First-principles data

Task: estimate the DFT (PBE) result for CdAu3 in Pm-3m (remark: doubtful).
Answer: theoretical density 15.65 g/cm3

Task: estimate the DFT (PBE) result for InGaAl2N4 in Cm ((001) in-plane biaxial strain of -1%).
Answer: conduction-band effective mass 0.19 mₑ

Q: What does DFT (PBEsol) give for MoMn<sub>5</sub>Ir<sub>2</sub> in Amm2?
A: The cell volume per atom is 12 Å^3/atom.

Q: What does rigid-ion Morse (force field) give for Mg<sub>2</sub>ZnO<sub>3</sub> in P-3m1 ((11-20)-plane biaxial strain: -0.5%)?
A: The cell volume per atom is 9 Å^3/atom.